{"compound": "LaAg2Al3", "space_group": "P6/mmm", "method": "HSE", "bulk elastic modulus [GPa]": 85}
{"compound": "YSc3Ge4", "space_group": "Cm", "method": "GGA-PBEsol", "bulk elastic modulus [GPa]": 95}
{"compound": "SrV2PdO8", "space_group": "P-3", "method": "PET-MAD-S 1.6 (machine-learned potential)", "bulk elastic modulus [GPa]": 41}
{"compound": "Ti3GaC", "space_group": "Pm-3m", "method": "PET-OMAD-S (machine-learned potential)", "bulk elastic modulus [GPa]": 147}
{"compound": "wolframite-type MgMoO4", "space_group": "P2/c", "method": "MACE-MPA-0 (machine-learned potential)", "bulk elastic modulus [GPa]": 124}
{"compound": "Gd2Si2O7", "space_group": "C2/m", "method": "GGA-PBEsol", "bulk elastic modulus [GPa]": 137}
{"compound": "SrNi2Si", "space_group": "R-3m", "method": "PET-OMat-S (machine-learned potential)", "bulk elastic modulus [GPa]": 76}
{"compound": "BaRhIrGa2", "space_group": "I-4m2", "method": "SG4", "bulk elastic modulus [GPa]": 79}
{"compound": "Al7P5Sb2", "space_group": "R3m", "method": "PET-MAD-S 1.6 (machine-learned potential)", "bulk elastic modulus [GPa]": 69}
{"compound": "RbCaIrH6", "space_group": "F-43m", "method": "LDA", "bulk elastic modulus [GPa]": 42}
{"compound": "Mg2BN2Cl", "space_group": "C2/c", "method": "GGA-PBEsol", "bulk elastic modulus [GPa]": 70}
{"compound": "CoIrSb2Te2", "space_group": "P2_1", "method": "GGA-PBEsol", "bulk elastic modulus [GPa]": 123}
{"compound": "Cd4SnTe5", "space_group": "I4/mmm", "method": "MACE-MPA-0 (machine-learned potential)", "bulk elastic modulus [GPa]": 42}
{"compound": "LuZn2In", "space_group": "Fm-3m", "method": "HSE", "bulk elastic modulus [GPa]": 62}
{"compound": "Zr2CO", "space_group": "P4mm", "method": "SevenNet-l3i5 (machine-learned potential)", "bulk elastic modulus [GPa]": 217}
{"compound": "CdAt2", "space_group": "R-3m", "method": "rVV10", "bulk elastic modulus [GPa]": 20}
{"compound": "Ba2ZnO2Br2", "space_group": "C2/m", "method": "HISS+SOC", "bulk elastic modulus [GPa]": 38}
{"compound": "Zr4Co4ZnAg", "space_group": "C2/m", "method": "PET-OMat-S (machine-learned potential)", "bulk elastic modulus [GPa]": 135}
{"compound": "SrAu2SiSSe3", "space_group": "P1", "method": "MACE-MPA-0 (machine-learned potential)", "bulk elastic modulus [GPa]": 21}
{"compound": "TiZr2Zn3", "space_group": "P4/mmm", "method": "PET-OMat-S (machine-learned potential)", "bulk elastic modulus [GPa]": 106}
{"compound": "ScTiN", "space_group": "P3m1", "method": "GGA-PBEsol", "bulk elastic modulus [GPa]": 131}
{"compound": "ScNbO4", "space_group": "C2/m", "method": "GGA-PBEsol", "bulk elastic modulus [GPa]": 165}
{"compound": "Hf2ZrCu", "space_group": "P4/mmm", "method": "GGA-PBEsol", "bulk elastic modulus [GPa]": 120}
{"compound": "Fr3CsBr4Cl4", "space_group": "Amm2", "method": "HSE", "bulk elastic modulus [GPa]": 7}
{"compound": "CsRbS", "space_group": "P4_2/mmc", "method": "GAM", "bulk elastic modulus [GPa]": 15}
{"compound": "InAlO3", "space_group": "P6_3/mmc", "method": "PET-OMAD-S (machine-learned potential)", "bulk elastic modulus [GPa]": 192}
{"compound": "TaNb7Pt4", "space_group": "I4mm", "method": "GGA-PBEsol", "bulk elastic modulus [GPa]": 218}
{"compound": "Zr2AlIn", "space_group": "Pmmm", "method": "GGA-PBEsol", "bulk elastic modulus [GPa]": 108}
{"compound": "AgGa2Ge", "space_group": "P4/mmm", "method": "r²SCAN", "remark": "doubtful: it relaxed to a cell whose proportions differ from the given one's by over 8%", "bulk elastic modulus [GPa]": 73}
{"compound": "Rb2PdF3Br", "space_group": "Amm2", "method": "GGA-PBEsol", "bulk elastic modulus [GPa]": 18}
{"compound": "Mg2SnSiP4", "space_group": "I-4", "method": "GGA-PBEsol", "bulk elastic modulus [GPa]": 68}
{"compound": "BaHfSe3", "space_group": "P-1", "method": "PET-MAD-S 1.6 (machine-learned potential)", "bulk elastic modulus [GPa]": 31}